DFT results

## In2GaAl2P5 in Cm, -1% biaxial strain in the (001) plane
AM05 results
harmonic average of the effective mass of holes over crystal directions: 0.250 m_0

## PZO in #38, +0.8% biaxial strain in the (010) plane
DFT-r2SCAN results
harmonic average of the effective mass of holes over crystal directions: 0.631 m_0
E_strain: 1.137 meV atom⁻¹
half-trace of the in-plane stress tensor (compression negative): 1.773 GPa

## MoSe4Te4W3 in #25
PBE+D3(BJ) results
harmonic average of the effective mass of holes over crystal directions: 1.216 m_0

## PbTi2SnO6 in P4/mmm
DFT-PBE results
harmonic average of the effective mass of holes over crystal directions: 0.407 m_0

## F8GeSnSr2 in #99, on the lattice of Ba2SnGeF8
vdW-DF-C09 results
harmonic average of the effective mass of holes over crystal directions: 4.667 m_0

## Al2BaHfO6 in #123
DFT-PBE results
harmonic average of the effective mass of holes over crystal directions: 2.083 m_0

## Al2LuO6Y in #164, -2% biaxial strain in the (10-10) plane
DFT-r2SCAN results
harmonic average of the effective mass of holes over crystal directions: 1.260 m_0
E_strain: 9.423 meV atom⁻¹
half-trace of the in-plane stress tensor (compression negative): -6.328 GPa

## O5SnW in #31
DFT-PBEsol results
remark: doubtful
harmonic average of the effective mass of holes over crystal directions: 2.161 m_0

## BGaP2 in #156, -1.6% biaxial strain in the (0001) plane
GLLB-SC results
harmonic average of the effective mass of holes over crystal directions: 0.334 m_0

## Hg2Pb3Te6Zn in #156
DFT-PBE results
harmonic average of the effective mass of holes over crystal directions: 0.222 m_0

## beta-yttrium pyrosilicate in #12, +3% uniaxial strain along [001], other dimensions held
DFT-r2SCAN results
remark: doubtful
harmonic average of the effective mass of holes over crystal directions: 2.899 m_0

## Bi2Ca2O5 in #14
SCAN results
harmonic average of the effective mass of holes over crystal directions: 0.920 m_0

## InO7ScSi2 in #5
optB88-vdW results
harmonic average of the effective mass of holes over crystal directions: 2.268 m_0

## AlB3N4 in #25, at 4 GPa
optB88-vdW results
remark: doubtful
harmonic average of the effective mass of holes over crystal directions: 1.187 m_0

## GeHfO8Si2 in #71
DFT-r2SCAN results
harmonic average of the effective mass of holes over crystal directions: 1.514 m_0

## Ba3O9SnZr2 in #123
vdW-DF2 results
remark: doubtful
harmonic average of the effective mass of holes over crystal directions: 1.465 m_0

## ZrSi5N8 in I-4
DFT-PBE results
remark: doubtful
harmonic average of the effective mass of holes over crystal directions: 1.566 m_0

## kappa-aluminum oxide, +2.4% biaxial strain in the (010) plane
DFT-r2SCAN results
remark: doubtful
harmonic average of the effective mass of holes over crystal directions: 2.391 m_0
E_strain: 12.37 meV atom⁻¹

## demicheleite-(I) (BiSI) in Pnma, -4.5% uniaxial strain along [100]
AM05 results
harmonic average of the effective mass of holes over crystal directions: 1.609 m_0

## AlGaN3Y in #8, +3% uniaxial strain along [100]
mBJ results
remark: doubtful
harmonic average of the effective mass of holes over crystal directions: 3.760 m_0

## Ba3ZrTi2O9 in Pmm2
DFT-PBE results
remark: doubtful
harmonic average of the effective mass of holes over crystal directions: 1.373 m_0

## tin carbide in #160
DFT-PBE results
harmonic average of the effective mass of holes over crystal directions: 0.180 m_0

## silica in #46
PBE+D3 results
remark: doubtful
harmonic average of the effective mass of holes over crystal directions: 3.760 m_0

## CdMg2S3SeZn in #8
DFT (LDA) results
harmonic average of the effective mass of holes over crystal directions: 0.432 m_0

## AlGaN2 in #156, -1.2% biaxial strain in the (0001) plane
LAK results
harmonic average of the effective mass of holes over crystal directions: 0.755 m_0

## AlN2Y in #46
mBJ results
harmonic average of the effective mass of holes over crystal directions: 2.485 m_0

## O4SiSn in #216
DFT-PBE results
remark: doubtful
harmonic average of the effective mass of holes over crystal directions: 2.554 m_0

## H2KLiTe2 in #6
optB88-vdW results
harmonic average of the effective mass of holes over crystal directions: 0.790 m_0

## GaIn3O6 in #155
DFT-PBEsol results
remark: doubtful
harmonic average of the effective mass of holes over crystal directions: 1.657 m_0

## AgInO6Zr2 in #121, on the lattice of InAgTi2O6
DFT-PBE results
harmonic average of the effective mass of holes over crystal directions: 2.378 m_0

## GeN4Si2 in #11, -1.6% biaxial strain in the (001) plane
DFT-PBE results
harmonic average of the effective mass of holes over crystal directions: 1.302 m_0
half-trace of the in-plane stress tensor (compression negative): -6.855 GPa

## zincblende cadmium selenide, -1% biaxial strain in the (001) plane
DFT-PBE results
harmonic average of the effective mass of holes over crystal directions: 0.139 m_0
E_strain: 0.944 meV atom⁻¹
half-trace of the in-plane stress tensor (compression negative): -0.427 GPa
experimental value: unstrained CdSe (P63mc): hole mass 0.6 m_e